HSE06 ΔSCF on r2SCAN+rVV10 geometries gives a C atom (in C12H15HfO; bonded to 3 H and C; one of 2 alike) of the adsorbed product of the step O-Hf(MeCp)2(OMe)* + H2O + H2O → O-Hf(MeCp)2(OH)* + MeOH + H2O (earlier: Hf(MeCp)2Me(OMe) binds at O-H and loses Me as CH4) on α-cristobalite SiO2(101) with 4.9 single silanols per nm² (coverage 0.61 per nm²) (remark: not checked against measurements; the product may have lower forms) a core-level C 1s binding-energy shift (relative to C bonded to 3 H and C in gaseous Hf(MeCp)2Me(OMe)) of 0.23 eV.